DFT results

We ran r2SCAN molecular dynamics on the recoil ejection of Cl from the surface of initially bare Cu(111), then modified (added Cl: 9.1 per nm²) (kick along the outward normal to the Cl atom, which has 3 Cl-Cu bonds to the surface and is outermost, 0.66 nm² cell at 0 K, one trajectory after a recoil of 3.021 eV) and found that its force pulling the Cl back (at 14.62 fs) is 1.72 eV/Å, its force pulling the Cl back (at 28.21 fs) is 1.44 eV/Å, its force pulling the Cl back (at 48.31 fs) is 0.92 eV/Å, its force pulling the Cl back (at 73.52 fs) is 0.45 eV/Å and its force pulling the Cl back (at 100.31 fs) is 0.24 eV/Å.